Formula	Space group	Method	Formation energy per atom [eV per atom]
Sm2Rh3Ge	R-3m	r²SCAN	-0.91